MgTiPtZn [F-43m] | r²SCAN | volume: 15.5 Å³/atom
CoPt4 [I4/m] | r²SCAN | volume: 14.7 Å³/atom